With HSE06 + SOC, we obtain for mobile holes (h⁺) in tetragonal ordered Sr0.5Ca0.5CrO4 (space group I-4m2) (remark: The holes are so heavy that they may hop rather than move in bands, which the calculation assumes) a Seebeck coefficient (1e+18 cm⁻³ doping, 600 K) of 850 μV/K, a Seebeck coefficient (1e+19 cm⁻³ doping, 600 K) of 652 μV/K, a Seebeck coefficient (1e+20 cm⁻³ doping, 600 K) of 454 μV/K and a Seebeck coefficient (1e+21 cm⁻³ doping, 600 K) of 262 μV/K.

Calculations on mobile holes (h⁺) in monoclinic Na3AlH6 (space group P2_1/c) with r2SCAN + SOC yield a Seebeck coefficient (1e+18 cm⁻³ doping, 600 K) of 692 μV/K, a Seebeck coefficient (1e+19 cm⁻³ doping, 600 K) of 494 μV/K, a Seebeck coefficient (1e+20 cm⁻³ doping, 600 K) of 298 μV/K and a Seebeck coefficient (1e+21 cm⁻³ doping, 600 K) of 122 μV/K.

With HSE06 + SOC, we obtain for mobile holes (h⁺) in tetragonal ordered Sr0.5Ca0.5MoO4 (space group I-4m2) (remark: The holes are so heavy that they may hop rather than move in bands, which the calculation assumes) a Seebeck coefficient (1e+18 cm⁻³ doping, 600 K) of 876 μV/K, a Seebeck coefficient (1e+19 cm⁻³ doping, 600 K) of 678 μV/K, a Seebeck coefficient (1e+20 cm⁻³ doping, 600 K) of 480 μV/K and a Seebeck coefficient (1e+21 cm⁻³ doping, 600 K) of 282 μV/K.

Calculations on mobile holes (h⁺) in monoclinic NaZn(CO3)(OH) (space group Pc) with HSE06 + SOC yield a Seebeck coefficient (1e+18 cm⁻³ doping, 600 K) of 796 μV/K, a Seebeck coefficient (1e+19 cm⁻³ doping, 600 K) of 598 μV/K, a Seebeck coefficient (1e+20 cm⁻³ doping, 600 K) of 400 μV/K and a Seebeck coefficient (1e+21 cm⁻³ doping, 600 K) of 206 μV/K.

Calculations on holes in CsTbS2 (space group P63/mmc) with hybrid DFT (HSE06) yield a Seebeck coefficient (1e+18 cm⁻³ doping, 600 K) of 702 μV/K, a Seebeck coefficient (1e+19 cm⁻³ doping, 600 K) of 504 μV/K, a Seebeck coefficient (1e+20 cm⁻³ doping, 600 K) of 308 μV/K and a Seebeck coefficient (1e+21 cm⁻³ doping, 600 K) of 130 μV/K.

Calculations on mobile holes (h⁺) in monoclinic CsSbS2 (space group P2_1/c) with r2SCAN + SOC yield a Seebeck coefficient (1e+18 cm⁻³ doping, 600 K) of 769 μV/K, a Seebeck coefficient (1e+19 cm⁻³ doping, 600 K) of 570 μV/K, a Seebeck coefficient (1e+20 cm⁻³ doping, 600 K) of 372 μV/K and a Seebeck coefficient (1e+21 cm⁻³ doping, 600 K) of 174 μV/K.

With HSE06 + SOC, we obtain for holes in AgCuHgSiSe4 (space group I-4) a Seebeck coefficient (1e+18 cm⁻³ doping, 600 K) of 661 μV/K, a Seebeck coefficient (1e+19 cm⁻³ doping, 600 K) of 464 μV/K, a Seebeck coefficient (1e+20 cm⁻³ doping, 600 K) of 278 μV/K and a Seebeck coefficient (1e+21 cm⁻³ doping, 600 K) of 138 μV/K.

With HSE06 + SOC, we obtain for electrons in the conduction band of tetragonal ordered ZnGe0.5Si0.5As2 (space group I-4) a Seebeck coefficient (1e+18 cm⁻³ doping, 600 K) of -473 μV/K, a Seebeck coefficient (1e+19 cm⁻³ doping, 600 K) of -284 μV/K, a Seebeck coefficient (1e+20 cm⁻³ doping, 600 K) of -142 μV/K and a Seebeck coefficient (1e+21 cm⁻³ doping, 600 K) of -72 μV/K.